Calculated properties

| compound | space group | method | result |
|---|---|---|---|
| lutetium orthoarsenate | No. 88 | DFT-HSE06 | calculated energy gap 5.87 eV |
| KLiSe | P4/nmm | DFT-HSE06 | calculated Eg (direct) 3.54 eV; calculated density 2.83 g/cm³; energy relative to competing phases -39 meV atom⁻¹ |
| TiNbF₈ | No. 65 | DFT-r2SCAN | maximum magnetic moment on an individual atom 0.33 μB; Js 0.00 T; energetic preference for ferromagnetism over the lowest-lying alternative ordering -20 meV per magnetic atom |
| LiGaCr4O8 | F-43m | r2SCAN+U | calculated density 4.87 g/cm³; energy relative to competing phases -26 meV atom⁻¹ |